Computed values

formula, space group, system, theory, remark, result, measured
rhombohedral GeSb2Te4, "R3m, no. 160", "sodium substitutional on antimony (site 2 of 2), 1 in every 8 substituted", CAM-B3LYP, -, calculated largest eigenvalue gap in the neighborhood of the Fermi level 0.728 eV; calculated ε(lowest unoccupied) − ε(highest occupied) 0.000 eV, -
tetragonal In2SnTe, "I-42d, no. 122", "zinc substitutional on indium, 1 in every 16 substituted", HSE06, -, calculated largest eigenvalue gap in the neighborhood of the Fermi level 0.223 eV; calculated ε(lowest unoccupied) − ε(highest occupied) 0.000 eV, -
CuAlSSe, I212121, "Sn substituting for Al, 1 in 8", r2SCAN, -, calculated largest eigenvalue gap in the neighborhood of the Fermi level 0.669 eV; calculated ε(lowest unoccupied) − ε(highest occupied) 0.000 eV, -
HgTe, P3221, -, r2SCAN0, -, calculated largest eigenvalue gap in the neighborhood of the Fermi level 1.989 eV; calculated ε(lowest unoccupied) − ε(highest occupied) 1.989 eV, HgTe (F-43m): band gap = 0.0 eV (300 K)
zincblende MgSe, "F-43m, no. 216", "calcium substitutional on magnesium, 1 in every 27 substituted", HSE06, -, calculated largest eigenvalue gap in the neighborhood of the Fermi level 3.636 eV; calculated ε(lowest unoccupied) − ε(highest occupied) 3.636 eV, "undoped MgSe (zinc blende, F-43m): band gap = 4.05 eV (300 K)"
tetragonal La2MoO5, "I4/m, no. 87", "iron substitutional on molybdenum, 1 in every 4 substituted", HSE06, -, calculated largest eigenvalue gap in the neighborhood of the Fermi level 1.026 eV; calculated ε(lowest unoccupied) − ε(highest occupied) 0.000 eV; net spin magnetic moment per cell 2 Bohr magnetons; highest spin magnetic moment among all atomic sites 1.760 Bohr magnetons, -
tetragonal RaAgSF, "P4/nmm, no. 129", "mercury substitutional on silver, 1 in every 8 substituted", optB88-vdW, "doubtful: the moment doesn't fit the electron count, so bands are partly filled on this k-mesh", calculated largest eigenvalue gap in the neighborhood of the Fermi level 0.578 eV; calculated ε(lowest unoccupied) − ε(highest occupied) 0.000 eV, -
monoclinic In3Ga2Al3P8, "Pm, no. 6", "neutral phosphorus vacancy defect (site 4 of 8), simulation box of 32 atoms", HSE06, doubtful, calculated largest eigenvalue gap in the neighborhood of the Fermi level 0.894 eV; net spin magnetic moment per cell 0.000 Bohr magnetons; highest spin magnetic moment among all atomic sites 0.000 Bohr magnetons, -
orthorhombic K2Te3, "Pnma, no. 62", "cesium substitutional on potassium, 1 in every 24 substituted", HSE06, -, calculated largest eigenvalue gap in the neighborhood of the Fermi level 1.352 eV; calculated ε(lowest unoccupied) − ε(highest occupied) 1.352 eV, -
monoclinic KAsSe2, "Cc, no. 9", "sulfur substitutional on selenium (site 2 of 4), 1 in every 16 substituted", mBEEF, -, calculated largest eigenvalue gap in the neighborhood of the Fermi level 2.011 eV; calculated ε(lowest unoccupied) − ε(highest occupied) 2.011 eV, -
Ta2VO6, P42/mnm, -, HSE06, not the ground state, calculated largest eigenvalue gap in the neighborhood of the Fermi level 1.324 eV; calculated ε(lowest unoccupied) − ε(highest occupied) 1.324 eV; highest spin magnetic moment among all atomic sites 2.302 Bohr magnetons, -
two-layer pseudowollastonite (CaSiO3), C2/c, -, r2SCAN0, -, calculated largest eigenvalue gap in the neighborhood of the Fermi level 7.701 eV; calculated ε(lowest unoccupied) − ε(highest occupied) 7.701 eV, -